Computed values

Formula & Space group & System & observed & Functional & Remark & Theoretical electronic band gap [eV] \\
\hline
TiFe$_{6}$Si$_{6}$ & Cmmm & - & - & GGA-PBE & doubtful & 0.00 \\
SnPb$_{4}$SeTe$_{4}$ & R3m & - & - & revTPSS & - & 0.44 \\
wurtzite AlN & - & -0.5% equibiaxial strain in (0001) & unstrained AlN (wurtzite, P63mc): band gap = 6.1 eV (0 K) & HSE06@PBE & - & 5.50 \\
In2GaAl2Sb5 & Cm & -4.5% biaxial strain in the (001) plane, other dimensions held & - & r²SCAN & - & 0.82 \\